{"formula": "YMnFeO4", "sg": "P2_1/c, No. 14", "xc": "r2SCAN meta-GGA", "area-weighted mean surface energy from the Wulff construction [J/m²]": 0.79, "area fraction of the dominant facet family in the Wulff shape [%]": 40, "equilibrium morphology flatness": 1.22, "elongation of the Wulff shape": 1, "sphericity Ψ of the equilibrium particle shape": 0.84, "nanoparticle formation energy (size 5 nm) [eV/atom]": -2.466}
{"formula": "In4Nb7Mo5O24", "sg": "Pm, No. 6", "xc": "r2SCAN meta-GGA", "energy relative to competing phases [meV atom⁻¹]": 127, "density of states at the Fermi level [per eV per atom]": 0.11}
{"formula": "Li15Ni2Co15C64O64", "sg": "R3m, No. 160", "xc": "r2SCAN meta-GGA", "net spin moment [μB/atom]": 0.0}
{"formula": "WO(PO4)F", "sg": "Cmcm, No. 63", "xc": "HSE06+D3", "net spin moment [μB/atom]": 0.0}
{"formula": "Sn2TeI2", "sg": "P21/m", "xc": "r²SCAN+rVV10", "volumetric mass density [g cm⁻³]": 5.38, "energy relative to competing phases [meV atom⁻¹]": 23, "E_coh [eV/atom]": 2.84}
{"formula": "indium(I) chloride (InCl)", "sg": "I-42m, No. 121", "xc": "r²SCAN+rVV10", "bulk modulus B_0 [GPa]": 18}
{"formula": "CoPt", "sg": "P4/nmm", "xc": "r2SCAN meta-GGA", "theoretical band-gap energy [eV]": 0.0, "expt.": "CoPt (P4/mmm): band gap = 0 eV (metallic, no gap)"}
{"formula": "RuIrSb2Te2", "sg": "P21/c", "xc": "r2SCAN meta-GGA", "formation enthalpy [eV/atom]": -0.4}